At the r²SCAN level, Ca3VO4 (P2/c) shows a lattice constant a of 5.685 Å, a lattice constant b of 6.594 Å, a lattice constant c of 5.707 Å, a density of 3.873 g/cm³, a mean distance to the nearest neighbour of 2.272 Å and a β of the conventional cell of 109.5 °.